Calculated properties

Compound  System  Method  Remark  E_des of the etch product [eV]
ZrO₂(1̄11) (monoclinic, fluorinated surface, 18.0 F/nm²)  reaction Zr(tfac)4* → Zr vacancy + Zr(tfac)4(g) (tfac = trifluoroacetylacetonate) at a top Zr atom (originally bonded to 6 F; already out on the surface, 6.4 Å from its lattice site), after surface restructuring, in a cell of 1.33 nm²  RPBE//r²SCAN+rVV10  not checked against measurements; a state may be metastable; crowded by its periodic images; includes a rearrangement of the surface; the surface has many rebuilt forms, and lower ones may exist; the surface is metastable, as it has a lower form  -1.33
5-fold site of α-AlF₃(011̄2)  reaction Al(OiPr)2* + F* → Al vacancy + AlF(OiPr)2(g) at a top Al atom (originally bonded to 5 F), periodic surface cell, 1.92 nm² in area  RPBE//r²SCAN+rVV10  not checked against measurements; a state may be metastable  2.10
six-coordinated surface site of GaF₃(011̄2)  reaction Ga(HCOO)2* + F* → Ga vacancy + GaF(HCOO)2(g) at a top Ga atom (originally bonded to 6 F), periodic surface cell, 2.01 nm² in area  r²SCAN+rVV10  not checked against measurements; a state may be metastable  5.65
(100) surface of β-ZrF₄  reaction Zr(CH3COO)* + 3 F* → Zr vacancy + ZrF3(CH3COO)(g) at a top Zr atom (originally bonded to 6 F), periodic surface cell, 1.54 nm² in area  RPBE//r²SCAN+rVV10  not checked against measurements  0.77